First-principles data

amorphous Si3N4 with 4.3 NH2 and 4.3 NH per 100 Å² of surface, reaction N-H* + Ru(dmpd)2 → N-Ru(dmpd)* + Hdmpd (Ru(dmpd)2 = bis(2,4-dimethylpentadienyl)ruthenium) at a full inhibitor layer of acetylacetone (enol) (bound by Hacac + NH2* → C5H7O2* + NH3; 3.4 per nm²), less one molecule per cell,, 1.16 nm² cell by r2SCAN+rVV10 (remark: not checked against measurements; its edge-sharing tetrahedra may be unusually reactive; one patch of a glass that a learned potential made; the slab has a lower form) -> ΔE_rxn (separated reactants → adsorbed products) 1.85 eV, reaction energy to the fully separated products, referenced to the separated reactants 1.92 eV
*CH3C(CH2)(O)C(CH)CH2 + *O → *CH3C(CH)(O)C(CH)CH2 + *OH on Ru(10-11) by rev-vdW-DF2 (remark: not checked against measurements) -> ΔE of reaction with adsorbates at infinite separation 0.60 eV